DFT results

Within DFT-PBEsol, AuCu2GaS4 (I-42m) is found to have an electronic density of states near the Fermi level (within about 0.4 eV) of 0.563 states/eV per atom.

Within MGGAC, the (0001) surface of YbAl2Ge2 (P-3m1) (20.2 Å film) (remark: 4f levels left out) is found to have an ionization potential (IP) of 4.64 eV.

the (10-10) GaRhLa surface (P-62m, #189) (18.4 Å film) was studied in DFT-HSE06, where its E_vac − EF equals 2.53 eV.

The (100) surface of SrPd2Si2 (I4/mmm) (6.4 Å film) was studied in DFT-PBEsol, where its γ_surf equals 1.15 J m-2.

Within DFT-PBEsol, boron substituting for oxygen (BO) in AlLa2SrO (P2/m, #10) (1 in 6) is found to have an electronic density of states near the Fermi level (within about 0.4 eV) of 0.696 states/eV per atom.

the (100) Y3NdS6 surface (P2_1/m, #11) (10.3 Å film) was studied in PBEsol+SOC, where its γ_surf equals 0.98 J m-2.

Within r²SCAN+SOC, phosphorus substituting for selenium (PSe) (3-fold site) in Chevrel-phase Mo6SrSe8 (1 in 16) (remark: doubtful: it includes the strain energy of another functional's geometry) is found to have an energy of substitution of 1.19 eV.

A neutral indium antisite on the titanium site (InTi) in InRhRuTi (F-43m, #216) (32-atom cell, from the pure elements) was studied in DFT-r2SCAN, where its formation enthalpy equals 1.69 eV.